| Formula | Space group | Theory | Result |
|---|---|---|---|
| RbBa(BF4)F2 | P1, no. 1 | HSE06 | computed E_g (direct) 8.60 eV; bandgap calculated with spin–orbit coupling (SOC) 8.50 eV |
| Ta6W5Ge | Immm, no. 71 | r2SCAN | DOS(E_F) (with SOC) 0.55 per eV per atom |